Calculated properties

When BaWN3 [C2] is calculated with r2SCAN, the electron m* at 18° relative to the c axis is 0.35 m0, the electron effective mass m* along a direction tilted 18° from the reciprocal axis a* is 0.97 m0 and the me* along b is 8.5 m0.
When AgZn2GaSe4 [I-42m] is calculated with r2SCAN, the conduction-band effective mass parallel to the ab plane is 0.12 m0 and the electron effective mass me* along the c direction is 0.12 m0.